DFT results

- a-Al2O3 (7.2 OH/nm²), reaction [C6H6N]* + AlMe2(OiPr) → Me* + [C6H6N]AlMe(OiPr) (AlMe2(OiPr) = isopropoxodimethylaluminium) at a full inhibitor layer of aniline (bound by aniline + OH* → C6H6N* + H2O; 4.5 per nm²), supercell area 1.11 nm², p_gas = 10 Pa: transition-state theory on HSE06-D3(BJ)//r2SCAN+rVV10 (remark: not checked against measurements; a higher saddle may lie on the way; an unconfirmed saddle; one patch of a glass that a learned potential made; the slab has a lower form; with estimated vibrations) log10 of the net turnover frequency in s⁻¹ at 150 °C, neglecting competing reactions -32.7, log10 of the net turnover frequency in s⁻¹ at 250 °C, neglecting competing reactions -27.5, log10 of the net turnover frequency in s⁻¹ at 350 °C, neglecting competing reactions -23.9
- a-SiO2 (4.1 OH/nm²), reaction O-H* + Hf(MeCp)2Me2 → O-Hf(MeCp)2Me* + CH4 (Hf(MeCp)2Me2 = dimethylbis(methylcyclopentadienyl)hafnium) at a full inhibitor layer of acetic acid (bound by AcOH + OH* → C2H3O2* + H2O; 3.4 per nm²), supercell area 1.45 nm², p_gas = 10 Pa: transition-state theory on optB88-vdW//r2SCAN+rVV10 (remark: not checked against measurements; a spectator ligand has slipped on or left its metal; one patch of a glass that a learned potential made; the slab has a lower form; with estimated vibrations) log10 of the net turnover frequency in s⁻¹ at 150 °C, neglecting competing reactions -8.2, log10 of the net turnover frequency in s⁻¹ at 250 °C, neglecting competing reactions -7.0, log10 of the net turnover frequency in s⁻¹ at 350 °C, neglecting competing reactions -6.2
- bare W(110), reaction MoCl5 → MoCl4* + Cl* at a full inhibitor layer of aniline (bound by aniline → C6H6N* + ½ H2; 2.0 per nm²), 1.48 nm² cell, gas at 10 Pa: transition-state theory on optB88-vdW//r2SCAN+rVV10 (remark: not checked against measurements; an unconfirmed saddle; its electronic state is in doubt; other bonds change too; with estimated vibrations) log10 of the net turnover frequency in s⁻¹ at 250 °C, neglecting competing reactions 4.1, log10 of the net turnover frequency in s⁻¹ at 400 °C, neglecting competing reactions 4.1, log10 of the net turnover frequency in s⁻¹ at 550 °C, neglecting competing reactions 4.0
- a-HfO2 (6.7 OH/nm²), reaction butanal → butanal* (bound by its C and its O), supercell area 1.19 nm², p_gas = 10 Pa: transition-state theory on r2SCAN+rVV10 (remark: this method missed its lab check on sticking probabilities; one patch of a glass that a learned potential made; the product can fall back, so it assumes a further step that takes 1 s; with estimated vibrations) log10 of the net turnover frequency in s⁻¹ at 150 °C, neglecting competing reactions -3.9, log10 of the net turnover frequency in s⁻¹ at 250 °C, neglecting competing reactions -5.6, log10 of the net turnover frequency in s⁻¹ at 350 °C, neglecting competing reactions -6.9, log10 of the net turnover frequency in s⁻¹ at 450 °C, neglecting competing reactions -7.8
- amorphous Si3N4 surface with 4.3 NH2 nm⁻² and 4.3 NH nm⁻², reaction N-H* + Ta(NtBu)(NMe2)3 → N-Ta(NtBu)(NMe2)2* + HNMe2 (Ta(NtBu)(NMe2)3 = (tert-butylimido)tris(dimethylamido)tantalum), supercell area 1.16 nm², p_gas = 10 Pa: transition-state theory on ωB97M-V//r2SCAN+rVV10 (remark: r2SCAN+rVV10 missed its lab check on sticking probabilities; crowded by its periodic images; its edge-sharing tetrahedra may be unusually reactive; one patch of a glass that a learned potential made; the slab has a lower form) log10 of the net turnover frequency in s⁻¹ at 150 °C, neglecting competing reactions 3.5, log10 of the net turnover frequency in s⁻¹ at 250 °C, neglecting competing reactions 2.1, log10 of the net turnover frequency in s⁻¹ at 350 °C, neglecting competing reactions 1.1, log10 of the net turnover frequency in s⁻¹ at 450 °C, neglecting competing reactions 0.4
- bare TiN(100), reaction Mo(PhEt)2 → Mo(PhEt)* + PhEt* (Mo(PhEt)2 = bis(ethylbenzene)molybdenum) at a full inhibitor layer of bis(dimethylamino)dimethylsilane (bound by SiMe2(NMe2)2 → SiC4H12N* + C2H6N*; 1.1 per nm²), less one molecule per cell,, 1.78 nm² cell, gas at 10 Pa: transition-state theory on r2SCAN+rVV10 (remark: not checked against measurements; a by-product's leaving isn't counted; a structure isn't fully relaxed; from a constrained structure, not a true saddle; with estimated vibrations) log10 of the net turnover frequency in s⁻¹ at 150 °C, neglecting competing reactions 4.2, log10 of the net turnover frequency in s⁻¹ at 250 °C, neglecting competing reactions 4.1, log10 of the net turnover frequency in s⁻¹ at 350 °C, neglecting competing reactions 3.8
- amorphous Ta2O5 with 4.7 OH per nm², reaction O-H* + HfCp2Me2 → O-Hf(C5H5)Me2* + CpH (HfCp2Me2 = bis(cyclopentadienyl)dimethylhafnium), 1.27 nm² cell, gas at 10 Pa: transition-state theory on r2SCAN+rVV10 (remark: this method missed its lab check on sticking probabilities; one patch of a glass that a learned potential made; the slab has a lower form; with estimated vibrations) log10 of the net turnover frequency in s⁻¹ at 150 °C, neglecting competing reactions -3.9, log10 of the net turnover frequency in s⁻¹ at 250 °C, neglecting competing reactions -3.2, log10 of the net turnover frequency in s⁻¹ at 350 °C, neglecting competing reactions -3.0, log10 of the net turnover frequency in s⁻¹ at 450 °C, neglecting competing reactions -2.9
- Cl-passivated Si(100)-2×1 with each dimer atom bonded to one Cl, reaction SiH3Cl → SiH3* + Cl* (opening one of the surface's Si-Si bonds), supercell area 1.18 nm², p_gas = 10 Pa: transition-state theory on r2SCAN+rVV10 (remark: this method missed its lab check on sticking probabilities; the product can fall back, so it assumes a further step that takes 1 s; with estimated vibrations) log10 of the net turnover frequency in s⁻¹ at 150 °C, neglecting competing reactions -33.1, log10 of the net turnover frequency in s⁻¹ at 250 °C, neglecting competing reactions -29.0, log10 of the net turnover frequency in s⁻¹ at 350 °C, neglecting competing reactions -26.4, log10 of the net turnover frequency in s⁻¹ at 450 °C, neglecting competing reactions -24.5
- clean (0001) surface of ruthenium, reaction Hf(NEtMe)4 → Hf(NEtMe)3* + NEtMe* (Hf(NEtMe)4 = tetrakis(ethylmethylamido)hafnium) at a full inhibitor layer of acetic acid (bound by AcOH → C2H3O2* + ½ H2; 7.6 per nm²), supercell area 1.57 nm², p_gas = 10 Pa: transition-state theory on rev-vdW-DF2//r2SCAN+rVV10 (remark: not checked against measurements; a surface atom is drawn up, over an unknown barrier; from a constrained structure, not a true saddle; its electronic state is in doubt; the final products' energy is unknown; with estimated vibrations) log10 of the net turnover frequency in s⁻¹ at 150 °C, neglecting competing reactions -75.2, log10 of the net turnover frequency in s⁻¹ at 250 °C, neglecting competing reactions -62.2, log10 of the net turnover frequency in s⁻¹ at 350 °C, neglecting competing reactions -53.3
- hydroxylated monoclinic ZrO2(-111), with 4.5 bridging OH per nm², carrying the product of O-H* + Ru(tmm)(CO)3 → O-Ru(CO)3(tmm·H)*, reaction Ru(CO)3(tmm·H)* + H2 → RuH(CO)3* + tmm·H2, supercell area 1.33 nm², p_gas = 10 Pa: transition-state theory on rev-vdW-DF2//r2SCAN+rVV10 (remark: not checked against measurements; with estimated vibrations) log10 of the net turnover frequency in s⁻¹ at 150 °C, neglecting competing reactions -10.9, log10 of the net turnover frequency in s⁻¹ at 250 °C, neglecting competing reactions -8.3, log10 of the net turnover frequency in s⁻¹ at 350 °C, neglecting competing reactions -6.6, log10 of the net turnover frequency in s⁻¹ at 450 °C, neglecting competing reactions -5.3
- clean (111) surface of copper, reaction WCl5 → WCl4* + Cl*, supercell area 0.88 nm², p_gas = 10 Pa: transition-state theory on optB88-vdW//r2SCAN+rVV10 (remark: r2SCAN+rVV10 missed its lab check on sticking probabilities; the product can fall back, so it assumes a further step that takes 1 s) log10 of the net turnover frequency in s⁻¹ at 150 °C, neglecting competing reactions 2.8, log10 of the net turnover frequency in s⁻¹ at 250 °C, neglecting competing reactions 2.3, log10 of the net turnover frequency in s⁻¹ at 350 °C, neglecting competing reactions 1.9, log10 of the net turnover frequency in s⁻¹ at 450 °C, neglecting competing reactions 0.8
- bare Mo(110), reaction [C6H5N]H* + ZnEt2 → [C6H5N]ZnEt* + C2H6 (ZnEt2 = diethylzinc) at a full inhibitor layer of aniline (bound by aniline → C6H6N* + ½ H2; 2.6 per nm²), 1.54 nm² cell, gas at 10 Pa: transition-state theory on r2SCAN+rVV10 (remark: not checked against measurements; with estimated vibrations) log10 of the net turnover frequency in s⁻¹ at 150 °C, neglecting competing reactions -7.8, log10 of the net turnover frequency in s⁻¹ at 250 °C, neglecting competing reactions -6.3, log10 of the net turnover frequency in s⁻¹ at 350 °C, neglecting competing reactions -5.2